perovskite SrTiO3 with 3 Ba for Sr in 4 formula units, lowest arrangement found, (111) film at +2% biaxial strain, space group Pm, pseudocubic axes a ≤ b ≤ c, single domain at 0 K and fixed strain; r²SCAN+rVV10 with PBEsol's Born charges and ε∞ (remark: this method missed its lab check; for one orientation of the dopants; the cell is polar, so this may be a frozen ferroelectric's response; omits the quantum motion that keeps real SrTiO3 non-polar); mean zero-frequency dielectric permittivity ε(0) 42.4; out-of-plane static dielectric constant 41.9; static relative permittivity along the a axis 40.5; b-axis static dielectric constant 43.4; static relative permittivity along the c axis 43.4
F on O's site in amorphous In-Ga-Zn oxide (In:Ga:Zn = 4:1:1), at an O site originally bonded to Ga at 1.98 Å, In at 2.11 Å, In at 2.23 Å, In at 2.43 Å; HISS (remark: a learned potential made the glass; not checked against measurements; one site in one model; includes a lasting rearrangement of the glass); (+/-) charge transition level below the CBM -0.58 eV
Si(100)-(2×1):H with one H per dimer atom, reaction B2H6 → B2H5* + H* (opening one of the surface's Si-Si bonds), 1.18 nm² periodic slab model; r²SCAN+rVV10 (remark: not checked against measurements); energy change of reaction from isolated reactants to adsorbed products 0.62 eV
Ti(OMe)4 adsorbed on fluorinated α-Al2O3(0001), with 15.3 bridging F per nm², coverage 0.73 per nm², intact; HSE06-D3//r²SCAN+rVV10 (remark: not checked against measurements; counts from the monomer, though the vapour can be largely dimers); Ead (negative values indicate attraction to the surface) -0.65 eV
surface dissociation step SiFI3* + * → SiFI2* + I* on Ni/Si-terminated NiSi(111); rev-vdW-DF2 (remark: this method missed its lab check); reaction barrier measured from the adsorbed reactant 0.12 eV; apparent activation barrier, referenced to the gas-phase reactant -0.61 eV
(001)-oriented polar orthorhombic Hf0.5Zr0.5O2 (space group Pca2_1) between short-circuited titanium-terminated TiN(111) electrodes, 8 cation planes thick, ordered alloy, rock-salt TiN strained to fit the film, abrupt single-domain model, polarization counted from cubic fluorite, with 1/2 O added for each outermost cation at its top interface, polarized away from the top interface, at the interface that the polarization points away from; r²SCAN+rVV10 (remark: not checked against measurements; the film became distorted at an interface); O(film)–Ti(electrode) contacts per unit interface area 34.1 per nm²; shortest distance from a film oxygen atom to an electrode titanium atom 2.08 Å; mean interfacial bond length between film O and electrode Ti 2.18 Å; Hf(film)–Ti(electrode) contacts per unit interface area 12.6 per nm²; shortest distance from a film hafnium atom to an electrode titanium atom 3.02 Å; mean interfacial bond length between film Hf and electrode Ti 3.46 Å
elementary step SiHF* + * → SiF* + H* on Mo3Si(110) with Si termination; rev-vdW-DF2 (remark: this method missed its lab check; the top lies below the separated reactants or products); reaction barrier measured from the adsorbed reactant 0.19 eV
surface reaction CH3CH2CH2_ads → CH3CH2CH_ads + H_ads on C54-type TiSi2(131) terminated by both Si and Ti atoms (axis convention a < b < c); optB88-vdW//rev-vdW-DF2 (remark: the same calculation in rev-vdW-DF2 missed its lab check); reaction barrier measured from the adsorbed reactant 0.78 eV
amorphous In-Ga-Zn oxide (In:Ga:Zn = 1:2:1), O atom (bonded to 1 In and 2 Ga; 3.18 Å from the defect) at an O vacancy holding one H (charge -1; as H on metal; the missing O was bonded to 3 Ga; nearest metals Ga at 1.4 Å, Zn at 2.0 Å, Ga at 2.3 Å, Zn at 3.0 Å and Ga at 3.2 Å); r²SCAN (remark: not checked against measurements; a learned potential made the glass; metals trap two of the electrons, and in HSE06 such forms are almost never as stable as charge +1; without the cell's charged background, about 0.2 eV higher per unit of positive charge; with the core hole its sign may differ); O 1s BE shift (initial state only) vs. mean O BE of the defect-free film -0.54 eV; initial-state oxygen 1s core-electron binding energy minus that of the same atom without the defect -0.29 eV
aminated monoclinic HfO2(001), with 3.8 bridging NH2 and 3.8 bridging OH per nm², reaction SiMe3(NMe2) → SiMe3* + NMe2* (SiMe3(NMe2) = (dimethylamino)trimethylsilane), 1.06 nm² cell; r²SCAN+rVV10 (remark: not checked against measurements; the slab has a lower form); energy change of reaction from isolated reactants to adsorbed products 0.06 eV
α-cristobalite SiO2(101) with 4.9 Q³ silanols/nm², O atom (bonded to C and Nb; one of 5 alike) of intact adsorbed Nb(OEt)5, adsorption density 0.61 nm⁻²; PBEsol ΔSCF on r²SCAN+rVV10 geometries (remark: its lab check passed, but had no case like this); O 1s XPS peak position on a binding-energy scale zeroed at the adsorbate-free surface's vacuum level and calibrated with one measured line 536.36 eV; O 1s core-level shift with respect to the substrate line -1.58 eV
the reaction H2O* → OH* + H* on Ir(111) precovered with 9.7 O per nm², 1.03 nm² cell; harmonic transition-state theory on rev-vdW-DF2 (remark: this method missed its lab check on clean surfaces' barriers; the layer rearranges into a higher form than its reference, and a lower one may exist; the search may have missed a lower arrangement of the layer); log10(k1/s⁻¹), forward step, T = 200 °C 0.7; log10(k1/s⁻¹), forward step, T = 300 °C 2.7; log10(k1/s⁻¹), forward step, T = 400 °C 4.1; log10(k_rev/s⁻¹) at 300 °C, per site at unit coverages 10.3; log10(reaction probability per collision from the gas) at 300 °C, site blocking by the layer ignored -10.9
monoclinic (P21/c) ZrO2 with Ge on 6.25% of the cation sites, with the dopants filling adjacent cation planes in turn, normal to the polar phase's c axis, stress-free, Zr30Ge2O64 cell; r²SCAN; orientationally averaged static dielectric constant, clamped cell 20.2; lowest principal clamped static permittivity ε^S 17.0; middle principal static relative permittivity at fixed strain 20.6; highest principal component of the static clamped-strain permittivity 22.9
AlPd2Sr2 (Fdd2), after r2SCAN structural relaxation, unit cell with c < a < b; r²SCAN; areal ballistic conductance for transport normal to the (001) plane 0.196 ×10¹⁵ S/m²; areal ballistic conductance for transport normal to the (100) plane 0.222 ×10¹⁵ S/m²; areal ballistic conductance for transport normal to the (010) plane 0.302 ×10¹⁵ S/m²; areal ballistic conductance for transport normal to the (110) plane 0.249 ×10¹⁵ S/m²; areal ballistic conductance for transport normal to the (101) plane 0.209 ×10¹⁵ S/m²; areal ballistic conductance for transport normal to the (011) plane 0.218 ×10¹⁵ S/m²
bare RuAl (110) substrate, surface Ru atom (bonded to 6 Al and 4 Ru, and to F and Ta of the adsorbate; 0.1 Å above the adsorbate-free surface's top heavy atom; one of 2 alike) beside intact adsorbed TaF5, adsorption density 1.00 nm⁻²; RPBE ΔSCF on r²SCAN+rVV10 geometries (remark: its lab check passed, but had no case like this); Ru 3d5/2 core-level shift with respect to the substrate line 0.16 eV
amorphous In-Ga-Zn oxide (In:Ga:Zn = 1:1:4), O atom (bonded to 1 Ga and 2 Zn; 3.25 Å from the defect) at an O vacancy holding one H (charge -1; as H on metal; the missing O was bonded to 1 Ga and 2 Zn; nearest metals Ga at 1.9 Å, Zn at 2.0 Å, Zn at 2.5 Å, Zn at 3.5 Å and Zn at 3.6 Å); HSE06 on r²SCAN geometries (remark: such values missed their lab check; a learned potential made the glass; metals trap two of the electrons, and in HSE06 such forms are almost never as stable as charge +1; includes a lasting rearrangement of the glass); NQCC C_Q for ¹⁷O 5.50 MHz
B2SiV5 (I4/mcm), structure optimized with r2SCAN; PBEsol + Boltzmann transport with a constant mean free path (remark: the same calculation in r2SCAN missed its lab check); ordinary RH (B ∥ a, B → 0, 295 K) 3.89 ×10⁻¹⁰ m³/C; ordinary part of the weak-field Hall coefficient at 295 K for H//c (RH < 0 if electron-like) 4.39 ×10⁻¹⁰ m³/C; ordinary Hall coefficient R0 in the weak-field limit at 295 K, averaged over directions (negative for electron-like carriers) 4.06 ×10⁻¹⁰ m³/C
amorphous indium gallium zinc oxide with an atomic ratio of In:Ga:Zn = 1:1:2, In atom (with a share of the trapped electrons; neighbours O at 2.19, 2.22, 2.23 and 2.42 Å; nearest metal Zn at 2.85 Å; 3.47 Å from the defect) at an O vacancy holding one H (charge -1; as H on metal; the missing O was bonded to 1 In, 1 Ga and 2 Zn; nearest metals Zn at 2.0 Å, Ga at 2.0 Å, In at 2.1 Å, Zn at 2.3 Å and Zn at 3.4 Å); r²SCAN (remark: not checked against measurements; a learned potential made the glass; it may ionize in a larger cell; metals trap two of the electrons, and in HSE06 such forms are almost never as stable as charge +1; without the cell's charged background, about 0.2 eV higher per unit of positive charge; with the core hole its sign may differ); In 1s BE shift (initial state only) vs. mean In BE of the defect-free film 0.05 eV; initial-state indium 1s core-electron binding energy minus that of the same atom without the defect 0.16 eV
an adlayer of OH on Si-terminated MnP-type RhSi(011) (axes b < a < c), 1.58 nm² cell; rev-vdW-DF2 (remark: not checked against measurements); mean reaction energy per adsorbate for forming the adlayer from H2O(g) and H2(g), at 0.6 nm⁻² -1.22 eV; mean reaction energy per adsorbate for forming the adlayer from H2O(g) and H2(g), at 2.5 nm⁻² -1.23 eV; mean reaction energy per adsorbate for forming the adlayer from H2O(g) and H2(g), at 5.1 nm⁻² -1.24 eV
rutile TiO2 with 2 La for Ti and 1 O vacancy in 8 formula units, lowest arrangement found, (001) film at -2% biaxial strain, space group P1, the ideal rutile cell's axes a ≤ b, single domain at 0 K and fixed strain; DFT-LDA (remark: the same calculation in r2SCAN+rVV10 missed its lab check; the rutile cell is partly reconstructed; undoped rutile TiO2 comes out much too soft); minimum eigenvalue of the total (electronic + ionic) dielectric tensor 14.1; intermediate principal value of the static permittivity tensor 24.6; largest principal component of the total (electronic + ionic) static dielectric tensor 25.4
anatase TiO2 with 1 Al for Ti and 1 P for Ti in 8 formula units, lowest arrangement found, stress-free, space group P1, the ideal anatase cell's axes a ≤ b, single domain at 0 K and fixed strain; GGA-PBEsol (remark: the same calculation in r2SCAN+rVV10 missed its lab check; the cell is polar, so this may be a frozen ferroelectric's response); effective k value along b over ±1 MV/cm 41.8; polarization change ΔP along b under a field of 1 MV/cm applied in the stiffer sense 3.60 μC/cm2; stored energy density at 1 MV/cm along the b axis for the stiffer field polarity 1.77 J/cm³; electric-field-induced polarisation under 1 MV/cm in the more polarisable sense of the b axis 3.63 μC/cm2; dielectric energy density at 1 MV/cm applied in the more easily polarised sense of the b axis 1.79 J/cm³
clean (100) surface of TiN, reaction Ru(tmm)(CO)3 → Ru(tmm)(CO)2* + CO* (Ru(tmm)(CO)3 = tricarbonyl(trimethylenemethane)ruthenium) at a full inhibitor layer of CF3COOH (bound by CF3COOH → C2O2F3* + ½ H2; 5.6 per nm²), 1.78 nm² periodic slab model; rev-vdW-DF2//r²SCAN+rVV10 (remark: not checked against measurements; from a constrained structure, not a true saddle); transition-state energy referenced to the reactants at infinite separation 5.95 eV; inhibitor-induced shift in transition-state energy (inhibited minus uninhibited surface, each at its best site) 6.25 eV
the gas-phase dissociative ionization e⁻ + GaMe2(NCO) → GaMe(NCO)⁺ + CH3 + 2 e⁻; r²SCAN-D4//ωB97X-D3(BJ) (remark: not checked against measurements); Eth (thermochemical, 0 K) 9.99 eV
w-GaN:(Zn,O) with Zn substituting 2.08% of cations and O substituting 2.08% of anions, no applied stress, one SQS realization with cell contents Ga47ZnN47O; r²SCAN+rVV10; CN_eff(Ga) 4.0; mean interatomic distance from Ga to its bonded neighbors 1.943 Å; CN_eff(Zn) 3.8; mean interatomic distance from Zn to its bonded neighbors 2.005 Å; CN_eff(N) 4.0; mean interatomic distance from N to its bonded neighbors 1.943 Å
the gas-phase dissociation AlCl2(NEt2) → AlCl(NEt2) + Cl; ωB97M-V//ωB97X-D3(BJ) (remark: not checked against measurements); bond dissociation energy (BDE) at 0 K 5.21 eV
the gas-phase dissociation 4-NCC6H4NH2 → C7H5N2 (SMILES N#Cc1ccc([NH])cc1) + H, parent molecule: 4-aminobenzonitrile; ωB97M-V//ωB97X-D3(BJ) (remark: not checked against measurements); bond dissociation energy (BDE) at 0 K 3.99 eV
Pd2Si (P-62m), free-standing 0.65 nm thick (11-20) film, 10 atomic layers, unlike faces with the top one Pd-terminated and cut 0.44 Å above the next Pd layer; r²SCAN; Fermi-level DOS per atom 0.311 states/(eV atom)
amorphous In-Ga-Zn oxide (In:Ga:Zn = 4:2:3), O atom (bonded to 2 In and 1 Ga at 1.93 to 2.16 Å), defect-free, quenched sample 6; HSE06 on r²SCAN geometries (remark: such values missed their lab check; a learned potential made the glass); NQCC C_Q for ¹⁷O 4.51 MHz
gaseous SiH3(NEtMe), name: (ethylmethylamino)silane; ωB97M-V//ωB97X-D3(BJ) (remark: not checked against measurements); vertical IP 8.41 eV; adiabatic ionization potential 7.96 eV
reaction cyclo[C(CH2CH3)CH2CHCHCHCH]* → PhEt* + H* on Ru(0001), PhEt: ethylbenzene; harmonic transition-state theory on rev-vdW-DF2 (remark: this method missed its lab check on barriers); log10(k1/s⁻¹), forward step, T = 200 °C 9.7; log10(k1/s⁻¹), forward step, T = 300 °C 10.5; log10(k1/s⁻¹), forward step, T = 400 °C 11.0; log10(k_rev/s⁻¹) at 300 °C, per site at unit coverages 3.0
gas-phase conversion of the N,N'-dimethylacetamidinate complex Ir(Me-amd)(CO)2 to IrH(Me-amd)(SiH3)(CO)2 by oxidative addition of SiH4, Me-amd: N,N'-dimethylacetamidinate; ωB97M-V//ωB97X-D3(BJ) (remark: this method missed its lab check on transition metals' reaction enthalpies); enthalpy of reaction at 298 K -61.2 kJ mol⁻¹; reaction Gibbs energy ΔrG at 100 °C and 1 bar -5.6 kJ mol⁻¹; reaction Gibbs energy ΔrG at 200 °C and 1 bar 9.4 kJ mol⁻¹; reaction Gibbs energy ΔrG at 300 °C and 1 bar 24.3 kJ mol⁻¹; reaction Gibbs energy ΔrG at 400 °C and 1 bar 39.0 kJ mol⁻¹
gas-phase reaction MgCpBr → MgCp + Br; CCSD(T)//PBE0-D3(BJ) (remark: not checked against measurements); bond dissociation enthalpy at 298 K 412.9 kJ mol⁻¹